Computed values

MgZn5STe3Se2 (Pm) was studied in B1WC (remark: doubtful: it includes the strain energy of another functional's geometry), where its ΔE_mix vs. Pm MgZn5SSe5 and Pm MgZn5STe5 equals 20.16 meV/atom.